r²SCAN predicts that Au<sub>3</sub>Pd<sub>3</sub>Zr (space group P6<sub>3</sub>/m) has a reflectance (λ = 450 nm) of 51 %, a reflectance (λ = 550 nm) of 57 %, a reflectance (λ = 633 nm) of 60 % and a reflectance (λ = 650 nm) of 61 %.
r²SCAN gives SnAuAg<sub>4</sub> (space group Amm2) a reflectance (λ = 450 nm) of 67 %, a reflectance (λ = 550 nm) of 77 %, a reflectance (λ = 633 nm) of 80 % and a reflectance (λ = 650 nm) of 80 %.
r²SCAN predicts that NiZnP (space group F-43m) has a reflectance (λ = 450 nm) of 38 %, a reflectance (λ = 550 nm) of 37 %, a reflectance (λ = 633 nm) of 26 % and a reflectance (λ = 650 nm) of 21 %.
r²SCAN predicts that HfP<sub>2</sub> (hafnium diphosphide) (space group I4/mcm) has a reflectance (λ = 450 nm) of 45 %, a reflectance (λ = 550 nm) of 41 %, a reflectance (λ = 633 nm) of 39 % and a reflectance (λ = 650 nm) of 39 %.
r²SCAN gives GaNbTi<sub>2</sub> (space group Cmcm) a reflectance (λ = 450 nm) of 52 %, a reflectance (λ = 550 nm) of 54 %, a reflectance (λ = 633 nm) of 54 % and a reflectance (λ = 650 nm) of 54 %.
r²SCAN gives La5PtIn2 (space group Pbam) a reflectance (λ = 450 nm) of 52 %, a reflectance (λ = 550 nm) of 57 %, a reflectance (λ = 633 nm) of 57 % and a reflectance (λ = 650 nm) of 57 %.
r²SCAN+rVV10 gives Sn<sub>3</sub>AuP (space group P2<sub>1</sub>/m) a reflectance (λ = 450 nm) of 57 %, a reflectance (λ = 550 nm) of 57 %, a reflectance (λ = 633 nm) of 62 % and a reflectance (λ = 650 nm) of 62 %.
r²SCAN gives Zr<sub>8</sub>Sc<sub>3</sub> (space group C2/m) a reflectance (λ = 450 nm) of 51 %, a reflectance (λ = 550 nm) of 53 %, a reflectance (λ = 633 nm) of 59 % and a reflectance (λ = 650 nm) of 60 %.
r²SCAN gives GaLa<sub>6</sub>Si<sub>2</sub> (space group Immm) a reflectance (λ = 450 nm) of 55 %, a reflectance (λ = 550 nm) of 57 %, a reflectance (λ = 633 nm) of 58 % and a reflectance (λ = 650 nm) of 58 %.
r²SCAN predicts that Al<sub>2</sub>MgSr<sub>2</sub> (space group Immm) has a reflectance (λ = 450 nm) of 53 %, a reflectance (λ = 550 nm) of 62 %, a reflectance (λ = 633 nm) of 64 % and a reflectance (λ = 650 nm) of 65 %.
r²SCAN gives Ru<sub>4</sub>TaHf<sub>5</sub> (space group P4/mmm) a reflectance (λ = 450 nm) of 46 %, a reflectance (λ = 550 nm) of 51 %, a reflectance (λ = 633 nm) of 55 % and a reflectance (λ = 650 nm) of 55 %.
r²SCAN gives Y<sub>8</sub>SiSe<sub>3</sub>S<sub>4</sub> (space group R-3m) a reflectance (λ = 450 nm) of 21 %, a reflectance (λ = 550 nm) of 28 %, a reflectance (λ = 633 nm) of 36 % and a reflectance (λ = 650 nm) of 43 %.